First-principles data

Compound	Case	Theory	Remark	Result
reaction SiH2(OH)-SiH2OH + OH⁻ (Si-Si cleavage, aqueous, Si cluster model)	explicit solvation by 3 further H2O, 1 mol dm⁻³ etchant, by an associative mechanism	ωB97M-V/SMD//B3LYP-D4	this method missed its lab check	relative Gibbs energy of the pre-reactive complex (25 °C, separated reactants as zero) -17.4 kJ/mol; Gibbs free energy of the first transition state (Si-O bond formation and H transfer) relative to the separated reactants at 25 °C 21.3 kJ/mol; G_rel of the 1st intermediate (adduct, T = 25 °C, referenced to separated reactants) 9.2 kJ/mol; Gibbs energy change from the separated reactants to transition state 2 (Si–Si bond scission) at 25 °C 25.4 kJ/mol; second-intermediate free energy referenced to the free reactants (bond broken, entering group bonded to the centre, 25 °C) -5.8 kJ/mol; ΔG(separated reactants → H-transfer TS3) at 25 °C -0.3 kJ/mol
HF2⁻ attack on SiH(OSiH3)2–OSiH3 (molecular model of HSQ) in water with cleavage of the Si–O bond	3 further explicit waters, etchant at 1 mol/L	LC-ωPBE-D3(BJ)/SMD//B3LYP-D4	this method missed its lab check	relative Gibbs energy of the pre-reactive complex (25 °C, separated reactants as zero) 43.8 kJ/mol; Gibbs free energy of the product complex relative to the separated reactants at 25 °C 22.3 kJ/mol
the aqueous cleavage of the Si-O bond of SiH3-OH by F⁻	3 further explicit waters, etchant at 1 mol/L, associative path	PBE0-D3(BJ)/SMD//B3LYP-D4	this method missed its lab check	relative Gibbs energy of the pre-reactive complex (25 °C, separated reactants as zero) 18.1 kJ/mol; ΔG_TS1 relative to the sum of the isolated reactants (Si–F bond making, T = 25 °C) 45.3 kJ/mol; ΔG(INT) vs. separated reactants (adduct, 25 °C) 30.7 kJ/mol; Gibbs free energy of the product complex relative to the separated reactants at 25 °C 31.8 kJ/mol
the aqueous cleavage of the Al-O bond of Al(OH)2(H2O)-OAl(OH)2(H2O) (a cluster model of Al2O3) by H2SO4	3 further explicit waters, etchant at 1 mol/L, its parts already together, a path on which the metal first binds the new group	LC-ωPBE-D3(BJ)/SMD//B3LYP-D4	this method missed its lab check; includes the metal's uptake of water; the metal may hold too few waters; forms with a further bridge, which can be much lower, were left out	relative Gibbs energy of the pre-reactive complex (25 °C, separated reactants as zero) -32.6 kJ/mol; intermediate free energy referenced to the free reactants (bond not yet broken, entering group other than water bonded to the metal, 25 °C) -100.4 kJ/mol; ΔG(separated reactants → TS2) for Al–O bond cleavage with 2 transfers of H at 25 °C -34.9 kJ/mol; Gibbs free energy of the product complex relative to the separated reactants at 25 °C -52.2 kJ/mol
the aqueous oxidation of the Ge-Si bond of Ge(SiH3)(OH)2-SiH3 (a cluster model of SiGe) by H2O2	4 further explicit waters, etchant at 1 mol/L, multistep oxidation	ωB97M-V/C-PCM//B3LYP-D4	this method missed its lab check	relative Gibbs energy of the pre-reactive complex (25 °C, separated reactants as zero) 12.3 kJ/mol; relative Gibbs energy of the intermediate (bond unbroken, 25 °C, separated reactants = 0) 71.4 kJ/mol; Gibbs energy of the second transition state relative to the separated reactants (Ge-O forms, Ge-Si breaks, O-O breaks and 3 H transfers, 25 °C) 94.9 kJ/mol; Gibbs free energy of the product complex relative to the separated reactants at 25 °C -445.2 kJ/mol
Si nitride Si-N scission by HCl (Si(NH2)2F-NHSiH3 cluster, aqueous phase)	with 3 extra water molecules treated explicitly, 1 mol L⁻¹ preassembled etchant, via an associative pathway	LC-ωPBE-D3(BJ)/SMD//B3LYP-D4	this method missed its lab check	relative Gibbs energy of the pre-reactive complex (25 °C, separated reactants as zero) -20.9 kJ/mol; ΔG_TS1 relative to the sum of the isolated reactants (Si–O bond making, T = 25 °C) 2.8 kJ/mol; G_rel of the 1st intermediate (adduct, T = 25 °C, referenced to separated reactants) -33.0 kJ/mol; free energy of the hydrogen-transfer transition state TS2 with respect to the isolated reactants at 25 °C -4.8 kJ/mol; G(INT2, adduct) − G(separated reactants) at 25 °C -28.1 kJ/mol; ΔG(separated reactants → H-transfer TS3) at 25 °C -26.7 kJ/mol
aqueous cleavage of the Si-C bond of Si(CH2SiH3)(OH)2-CH2SiH3 (a cluster model of SiC or SiCO) by water (helped by H2PO4⁻)	dissociative reaction path, 1 M etchant, 3 added explicit waters	ωB97M-V/C-PCM//B3LYP-D4	this method missed its lab check	relative Gibbs energy of the pre-reactive complex (25 °C, separated reactants as zero) 5.3 kJ/mol; Gibbs energy of the first transition state relative to the separated reactants (Si-C breaks and 2 H transfers, 25 °C) 159.1 kJ/mol; G_rel of the intermediate (bond cleaved without replacement, T = 25 °C, isolated reactants as zero) 110.6 kJ/mol; Gibbs free energy of the product complex relative to the separated reactants at 25 °C -81.0 kJ/mol
Si–O bond cleavage in Si(OH)3-OHf(OH)3 (hafnium silicate cluster model) by HF with H3O⁺ in aqueous solution	with 3 extra water molecules treated explicitly, 1 mol L⁻¹ preassembled etchant, via an associative pathway	PBE0-D3(BJ)/SMD//B3LYP-D4	this method missed its lab check; includes the metal's uptake of water; the metal may hold too few waters; forms with a further bridge, which can be much lower, were left out	relative Gibbs energy of the pre-reactive complex (25 °C, separated reactants as zero) -75.4 kJ/mol; G_rel of the 1st intermediate (adduct, T = 25 °C, referenced to separated reactants) -45.7 kJ/mol; ΔG(TS2, 2 H transfers) vs. separated reactants at 25 °C -13.2 kJ/mol; G(INT2, adduct) − G(separated reactants) at 25 °C -51.5 kJ/mol; Gibbs free energy of TS3 (Si-O bond cleavage) relative to the separated reactants at 25 °C -23.7 kJ/mol; Gibbs free energy of the product complex relative to the separated reactants at 25 °C -58.4 kJ/mol
reaction of Si(NH2)(OH)2-NHSiH3 (SiN cluster model) with liquid water to break the Si-N bond	associative mechanism, in pure water, 3 extra water molecules treated explicitly	LC-ωPBE-D3(BJ)/SMD//B3LYP-D4	this method missed its lab check	relative Gibbs energy of the pre-reactive complex (25 °C, separated reactants as zero) 17.1 kJ/mol; free energy of activation from the separated reactants to the first transition state at 25 °C (Si–O bond formation with 2 hydrogen transfers) 44.5 kJ/mol; G_rel of the 1st intermediate (adduct, T = 25 °C, referenced to separated reactants) -8.8 kJ/mol; free energy of the hydrogen-transfer transition state TS2 with respect to the isolated reactants at 25 °C 29.3 kJ/mol; G(INT2, adduct) − G(separated reactants) at 25 °C 28.3 kJ/mol; free energy of adduct intermediate IM3 with respect to the isolated reactants at 25 °C 14.0 kJ/mol
the aqueous cleavage of the Si-Si bond of SiH2(OH)-SiH2BH3⁻ (a cluster model of boron-doped silicon) by water	3 further explicit waters, in pure water, direct path with no adduct	DLPNO-CCSD(T)/CBS//B3LYP-D4 plus ωB97M-V/SMD solvation	this method missed its lab check	relative Gibbs energy of the pre-reactive complex (25 °C, separated reactants as zero) 18.6 kJ/mol; Gibbs free energy of the transition state (Si–O formation, Si–Si cleavage and 4 H transfers) relative to the separated reactants at 25 °C 185.0 kJ/mol; Gibbs free energy of the product complex relative to the separated reactants at 25 °C -86.2 kJ/mol
Zr–O bond scission in aqueous Zr(OH)3-OZr(OH)3, a molecular model of ZrO2, by H2O with the aid of NH3	3 additional explicit water molecules, 1 M etchant, hydrolysis	PBE0-D3(BJ)/SMD//B3LYP-D4	this method missed its lab check; includes the metal's uptake of water; the metal may hold too few waters; forms with a further bridge, which can be much lower, were left out	relative Gibbs energy of the pre-reactive complex (25 °C, separated reactants as zero) -43.6 kJ/mol; Gibbs free energy of the product complex relative to the separated reactants at 25 °C -8.6 kJ/mol
aqueous cleavage of the Si-N bond of Si(NH2)2-NH in the ring Si(NH2)2NH(SiH2NH)2 (a cluster model of silicon nitride) by water	associative mechanism, in pure water, 3 extra water molecules treated explicitly	ωB97M-V/C-PCM//B3LYP-D4	this method missed its lab check	relative Gibbs energy of the pre-reactive complex (25 °C, separated reactants as zero) 22.8 kJ/mol; ΔG_TS1 relative to the sum of the isolated reactants (Si–O bond making, T = 25 °C) 81.9 kJ/mol; G_rel of the 1st intermediate (adduct, T = 25 °C, referenced to separated reactants) 14.0 kJ/mol; free energy of the hydrogen-transfer transition state TS2 with respect to the isolated reactants at 25 °C 44.9 kJ/mol; G(INT2, adduct) − G(separated reactants) at 25 °C 45.9 kJ/mol; Gibbs free energy of the product complex relative to the separated reactants at 25 °C -25.1 kJ/mol
aqueous reaction of water with the Y2O3 model cluster Y(OH)F(H2O)-OY(OH)2(H2O) that breaks the Y–O bond	extra explicit H2O: 3, medium: pure water, reaction: hydrolysis	PBE0-D3(BJ)/SMD//B3LYP-D4	this method missed its lab check; includes the metal's uptake of water; the metal may hold too few waters; forms with a further bridge, which can be much lower, were left out	relative Gibbs energy of the pre-reactive complex (25 °C, separated reactants as zero) -61.7 kJ/mol; ΔG‡ (Y–O cleavage, 25 °C, vs. separated reactants) -25.6 kJ/mol; Gibbs free energy of the product complex relative to the separated reactants at 25 °C -43.7 kJ/mol
oxidation by aqueous Cl2 of the Si–Si bond in silicon modeled as a Si(SiH3)F2–SiH3 cluster	3 extra explicit H2O, [etchant] = 1 M, multistep oxidation pathway	r2SCAN-D4/SMD//B3LYP-D4	this method missed its lab check	relative Gibbs energy of the pre-reactive complex (25 °C, separated reactants as zero) 29.4 kJ/mol; Gibbs free energy of the first transition state (Si-O bond formation and H transfer) relative to the separated reactants at 25 °C 65.2 kJ/mol; ΔG(INT) vs. separated reactants (adduct, 25 °C) 40.2 kJ/mol; G(TS2) − G(separated reactants) at 25 °C (TS2: Si–Cl formation, Si–Si and Cl–Cl cleavage) 50.2 kJ/mol; Gibbs free energy of the product complex relative to the separated reactants at 25 °C -394.9 kJ/mol
aqueous-phase oxidation of GeH2(OH)-SnH3 (a model cluster for GeSn) with H2O2 at the Ge-Sn bond	single-step oxidation in 1 M etchant, 3 extra water molecules treated explicitly	ωB97M-V/SMD//B3LYP-D4	this method missed its lab check	relative Gibbs energy of the pre-reactive complex (25 °C, separated reactants as zero) 22.9 kJ/mol; Gibbs free energy of the product complex relative to the separated reactants at 25 °C -345.5 kJ/mol
Si–N bond cleavage in SiH3-NHSiH3 (a cluster model of H-rich nitride or polysilazane) by HF2⁻ in aqueous solution	explicit solvation by 3 further H2O, 1 mol dm⁻³ etchant, by an associative mechanism	DLPNO-CCSD(T)/CBS//B3LYP-D4 plus ωB97M-V/SMD solvation	this method missed its lab check	relative Gibbs energy of the pre-reactive complex (25 °C, separated reactants as zero) 29.2 kJ/mol; Gibbs free energy of the first transition state (Si-F bond formation and H transfer) relative to the separated reactants at 25 °C 50.0 kJ/mol; ΔG(INT) vs. separated reactants (adduct, 25 °C) -8.4 kJ/mol; Gibbs free energy of the product complex relative to the separated reactants at 25 °C -23.6 kJ/mol
Si–Si bond breaking by HF attack on Si(SiH3)F2-SiH3 in water (cluster model for Si)	no further explicit waters, etchant at 1 mol/L, direct path with no adduct	LC-ωPBE-D3(BJ)/SMD//B3LYP-D4	this method missed its lab check	relative Gibbs energy of the pre-reactive complex (25 °C, separated reactants as zero) 22.8 kJ/mol; Gibbs energy of the transition state relative to the separated reactants (Si-F forms, Si-Si breaks and H transfer, 25 °C) 167.7 kJ/mol; Gibbs free energy of the product complex relative to the separated reactants at 25 °C -117.5 kJ/mol
aqueous cleavage of the Si-H bond of Si(OSiH3)3-H (a cluster model of silicon's native oxide) by water (helped by F⁻)	explicit solvation by 3 further H2O, 1 mol dm⁻³ etchant, by an associative mechanism	ωB97M-V/C-PCM//B3LYP-D4	this method missed its lab check	relative Gibbs energy of the pre-reactive complex (25 °C, separated reactants as zero) 47.0 kJ/mol; Gibbs free energy of the first transition state (Si-O bond formation and H transfer) relative to the separated reactants at 25 °C 70.1 kJ/mol; ΔG(INT) vs. separated reactants (adduct, 25 °C) 53.1 kJ/mol; G(TS2) − G(separated reactants) for the Si–H bond-breaking and H-transfer step at 25 °C 88.7 kJ/mol; Gibbs free energy of the product complex relative to the separated reactants at 25 °C -67.7 kJ/mol
the aqueous cleavage of the Ge-Si bond of GeH(SiH3)2-SiH3 (a cluster model of SiGe) by F⁻	3 further explicit waters, etchant at 1 mol/L, direct path with no adduct	PBE0-D3(BJ)/SMD//B3LYP-D4	this method missed its lab check	relative Gibbs energy of the pre-reactive complex (25 °C, separated reactants as zero) 35.3 kJ/mol; Gibbs energy of the first transition state relative to the separated reactants (Ge-F forms, Ge-O forms and Ge-Si breaks, 25 °C) 180.5 kJ/mol; Gibbs free energy of the intermediate (bond cleaved, new group on the central atom) relative to the separated reactants at 25 °C 181.0 kJ/mol; free energy of the hydrogen-transfer transition state TS2 with respect to the isolated reactants at 25 °C 179.6 kJ/mol; Gibbs free energy of the product complex relative to the separated reactants at 25 °C 81.0 kJ/mol
aqueous reaction between HF and SiHF2-H that breaks the Si–H bond	explicit solvation by 3 further H2O, 1 mol dm⁻³ etchant, by an associative mechanism	ωB97M-V/SMD//B3LYP-D4	this method missed its lab check	relative Gibbs energy of the pre-reactive complex (25 °C, separated reactants as zero) 24.3 kJ/mol; free energy of activation from the separated reactants to the first transition state at 25 °C (Si–F bond formation with 2 hydrogen transfers) 26.7 kJ/mol; ΔG(INT) vs. separated reactants (adduct, 25 °C) 7.8 kJ/mol; G(TS2) − G(separated reactants) for the Si–H bond-breaking and H-transfer step at 25 °C 55.8 kJ/mol; Gibbs free energy of the product complex relative to the separated reactants at 25 °C -78.9 kJ/mol
the aqueous cleavage of the Si-C bond of SiF3-CH3 (a cluster model of a low-k organosilicate) by H3PO4	3 further explicit waters, etchant at 1 mol/L, associative path	PBE0-D3(BJ)/SMD//B3LYP-D4	this method missed its lab check	relative Gibbs energy of the pre-reactive complex (25 °C, separated reactants as zero) 32.8 kJ/mol; ΔG_TS1 relative to the sum of the isolated reactants (Si–O bond making, T = 25 °C) 44.3 kJ/mol; ΔG(INT) vs. separated reactants (adduct, 25 °C) 39.7 kJ/mol; Gibbs energy of the second transition state relative to the separated reactants (Si-O forms, Si-C breaks and H transfer, 25 °C) 154.4 kJ/mol; Gibbs free energy of the product complex relative to the separated reactants at 25 °C -37.2 kJ/mol
the aqueous cleavage of the Si-N bond of Si(CH3)(OH)2-NHSiH3 (a cluster model of SiCN) by HF2⁻	3 further explicit waters, etchant at 1 mol/L, associative path	ωB97M-V/SMD//B3LYP-D4	this method missed its lab check	relative Gibbs energy of the pre-reactive complex (25 °C, separated reactants as zero) 17.0 kJ/mol; ΔG_TS1 relative to the sum of the isolated reactants (Si–F bond making, T = 25 °C) 63.0 kJ/mol; ΔG(INT) vs. separated reactants (adduct, 25 °C) 10.3 kJ/mol; Gibbs free energy of the product complex relative to the separated reactants at 25 °C -22.2 kJ/mol
aqueous cleavage of the Sn-O bond of Sn(OH)3-OIn(OH)2(H2O) (a cluster model of an oxide of In, Ga, Zn or Sn, such as IGZO or ITO) by HCl	pathway with the new ligand coordinating to the metal first, 3 additional explicit waters, preformed etchant complex at 1 mol/L	ωB97M-V/C-PCM//B3LYP-D4	this method missed its lab check; includes the metal's uptake of water; the metal may hold too few waters; forms with a further bridge, which can be much lower, were left out	relative Gibbs energy of the pre-reactive complex (25 °C, separated reactants as zero) -146.9 kJ/mol; ΔG_TS1 relative to the sum of the isolated reactants (Sn–Cl bond making, T = 25 °C) -124.9 kJ/mol; intermediate free energy referenced to the free reactants (bond not yet broken, entering group other than water bonded to the metal, 25 °C) -161.1 kJ/mol; Gibbs energy at 25 °C of the second transition state, where the tin–oxygen bond breaks, referenced to infinitely separated reactants -85.8 kJ/mol; Gibbs free energy of the product complex relative to the separated reactants at 25 °C -106.6 kJ/mol
Si-O bond-breaking reaction between H2O and Si(OCH2CH3)3-OCH2CH3 in liquid water	associative mechanism, in pure water, 3 extra water molecules treated explicitly	r2SCAN-D4/SMD//B3LYP-D4	this method missed its lab check	relative Gibbs energy of the pre-reactive complex (25 °C, separated reactants as zero) 10.3 kJ/mol; free energy of activation from the separated reactants to the first transition state at 25 °C (Si–O bond formation with 3 hydrogen transfers) 84.6 kJ/mol; G_rel of the 1st intermediate (adduct, T = 25 °C, referenced to separated reactants) 50.7 kJ/mol; G(INT2, adduct) − G(separated reactants) at 25 °C 87.2 kJ/mol; Gibbs free energy of the product complex relative to the separated reactants at 25 °C -1.8 kJ/mol
aqueous cleavage of the Si-O bond of Si(CH3)3-OSi(OH)3 (a cluster model of a silylated oxide or low-k film) by HF	explicit solvation by 3 further H2O, 1 mol dm⁻³ etchant, by an associative mechanism	PBE0-D3(BJ)/SMD//B3LYP-D4	this method missed its lab check	relative Gibbs energy of the pre-reactive complex (25 °C, separated reactants as zero) 17.1 kJ/mol; ΔG(INT) vs. separated reactants (adduct, 25 °C) 119.3 kJ/mol; Gibbs free energy of the product complex relative to the separated reactants at 25 °C 15.4 kJ/mol
Si–Si bond breaking by HF attack on Si(OH)3-SiH3 in water (cluster model for Si)	explicit solvation by 3 further H2O, 1 mol dm⁻³ etchant, by an associative mechanism	r2SCAN-D4/SMD//B3LYP-D4	this method missed its lab check	relative Gibbs energy of the pre-reactive complex (25 °C, separated reactants as zero) 11.4 kJ/mol; free energy of activation from the separated reactants to the first transition state at 25 °C (Si–F bond formation with 2 hydrogen transfers) 43.9 kJ/mol; ΔG(INT) vs. separated reactants (adduct, 25 °C) 29.1 kJ/mol; relative Gibbs energy of TS2 at 25 °C (Si-Si bond cleavage and 3 H transfers, separated reactants = 0) 67.6 kJ/mol; Gibbs free energy of the product complex relative to the separated reactants at 25 °C -114.8 kJ/mol
aqueous cleavage of the Si-N bond of SiF3-N(SiH3)2 (a cluster model of silicon nitride) by HO2⁻ (keeping its O-O bond)	explicit solvation by 3 further H2O, 1 mol dm⁻³ etchant, by an associative mechanism	r2SCAN-D4/SMD//B3LYP-D4	this method missed its lab check	relative Gibbs energy of the pre-reactive complex (25 °C, separated reactants as zero) 21.6 kJ/mol; G_rel of the 1st intermediate (adduct, T = 25 °C, referenced to separated reactants) -58.6 kJ/mol; G(TS2) − ΣG(isolated reactants) for the Si–O bond-forming step at 25 °C -26.7 kJ/mol; G(INT2, adduct) − G(separated reactants) at 25 °C -32.4 kJ/mol; ΔG(TS3, 4 H transfers) vs. separated reactants at 25 °C -9.7 kJ/mol; free energy of adduct intermediate IM3 with respect to the isolated reactants at 25 °C -48.8 kJ/mol
reaction in water in which HF, acting with HCl, cleaves the Si–O bond of a Si(OH)3-OSiH3 cluster used to model SiO2	with 3 extra water molecules treated explicitly, 1 mol L⁻¹ preassembled etchant, via an associative pathway	ωB97M-V/C-PCM//B3LYP-D4	this method missed its lab check	relative Gibbs energy of the pre-reactive complex (25 °C, separated reactants as zero) 12.1 kJ/mol; Gibbs free energy of the first transition state (Si-F bond formation and H transfer) relative to the separated reactants at 25 °C 63.8 kJ/mol; G_rel of the 1st intermediate (adduct, T = 25 °C, referenced to separated reactants) 37.5 kJ/mol; free energy of the hydrogen-transfer transition state TS2 with respect to the isolated reactants at 25 °C 44.7 kJ/mol; G(INT2, adduct) − G(separated reactants) at 25 °C 28.5 kJ/mol; Gibbs free energy of the product complex relative to the separated reactants at 25 °C 5.2 kJ/mol
the aqueous cleavage of the Si-O bond of SiF2-O in the ring SiF2O(SiH2O)3 (a cluster model of SiO2) by F⁻	3 further explicit waters, etchant at 1 mol/L, associative path	LC-ωPBE-D3(BJ)/SMD//B3LYP-D4	this method missed its lab check	relative Gibbs energy of the pre-reactive complex (25 °C, separated reactants as zero) 27.9 kJ/mol; G_rel of the 1st intermediate (adduct, T = 25 °C, referenced to separated reactants) -7.7 kJ/mol; G(TS2) − ΣG(isolated reactants) for the Si–O bond-forming step at 25 °C 13.6 kJ/mol; G(INT2, adduct) − G(separated reactants) at 25 °C 4.9 kJ/mol; ΔG(TS3, 3 H transfers) vs. separated reactants at 25 °C 38.4 kJ/mol; free energy of adduct intermediate IM3 with respect to the isolated reactants at 25 °C 25.2 kJ/mol
Si–O bond cleavage in Si(OH)3-OTi(OH)3 (titanium silicate cluster model) by OH⁻ in aqueous solution	explicit solvation by 3 further H2O, 1 mol dm⁻³ etchant, by an associative mechanism	LC-ωPBE-D3(BJ)/SMD//B3LYP-D4	this method missed its lab check; includes the metal's uptake of water; the metal may hold too few waters; forms with a further bridge, which can be much lower, were left out	relative Gibbs energy of the pre-reactive complex (25 °C, separated reactants as zero) -50.7 kJ/mol; free energy of activation from the separated reactants to the first transition state at 25 °C (Si–O bond formation with 2 hydrogen transfers) 26.9 kJ/mol; ΔG(INT) vs. separated reactants (adduct, 25 °C) -0.9 kJ/mol; Gibbs energy at 25 °C of the second transition state, where the silicon–oxygen bond breaks, referenced to infinitely separated reactants 14.7 kJ/mol; Gibbs free energy of the product complex relative to the separated reactants at 25 °C -23.8 kJ/mol
aqueous cleavage of the Zn-O bond of Zn(OH)(H2O)2-OIn(OH)2(H2O) (a cluster model of an oxide of In, Ga, Zn or Sn, such as IGZO or ITO) by acid hydrolysis with H3O⁺	3 additional explicit water molecules, 1 M etchant, hydrolysis	PBE0-D3(BJ)/SMD//B3LYP-D4	this method missed its lab check; includes the metal's uptake of water; the metal may hold too few waters; forms with a further bridge, which can be much lower, were left out	relative Gibbs energy of the pre-reactive complex (25 °C, separated reactants as zero) -47.8 kJ/mol; ΔG‡ (Zn–O cleavage, 25 °C, vs. separated reactants) -21.0 kJ/mol; Gibbs free energy of the product complex relative to the separated reactants at 25 °C -38.6 kJ/mol
reaction SiH2(OH)-Si(OH)3 + OH⁻ (Si-Si cleavage, aqueous, Si cluster model)	explicit solvation by 3 further H2O, 1 mol dm⁻³ etchant, by an associative mechanism	r2SCAN-D4/SMD//B3LYP-D4	this method missed its lab check	relative Gibbs energy of the pre-reactive complex (25 °C, separated reactants as zero) -27.5 kJ/mol; free energy of activation from the separated reactants to the first transition state at 25 °C (Si–O bond formation with 2 hydrogen transfers) 2.5 kJ/mol; G_rel of the 1st intermediate (adduct, T = 25 °C, referenced to separated reactants) 0.4 kJ/mol; Gibbs energy change from the separated reactants to transition state 2 (Si–Si bond scission) at 25 °C 41.9 kJ/mol; second-intermediate free energy referenced to the free reactants (bond broken, entering group bonded to the centre, 25 °C) 5.0 kJ/mol; ΔG(separated reactants → H-transfer TS3) at 25 °C 0.4 kJ/mol